{"compound": "NaIn3P2Te2", "space_group": "P-4m2", "method": "PET-MAD-S 1.6 (machine-learned potential)", "V/N [A^3/atom]": 31.2}
{"compound": "half-Heusler HfIrSb", "space_group": "F-43m, #216", "method": "LAK", "hole effective mass (harmonic mean over directions) [m_e]": 0.276}
{"compound": "Ba2In2O5", "space_group": "Ima2", "system": "+1.2% uniaxial strain along [100]", "method": "r2SCAN", "static dielectric constant κ": 14.6}
{"compound": "orthorhombic MgIn2Hf3Ir6", "space_group": "Immm, #71", "method": "r2SCAN", "average bond length from In to its 8 closest atoms [Å]": 2.811}